We ran PBEsol on Pd$_{2}$Pb [P6$_{3}$/mmc] (+2% (0001) biaxial strain) and found that its strain-induced change in total energy is 11.84 meV atom⁻¹ and its average in-plane stress (tensile positive) is 5.157 GPa.
When BaAuSn$_{3}$ [I4mm] (-3% (001) biaxial strain, out-of-plane dimension fixed) is calculated with MACE-MPA-0 (machine-learned potential), the strain-induced change in total energy is 19.11 meV atom⁻¹ and the average in-plane stress (tensile positive) is -3.701 GPa.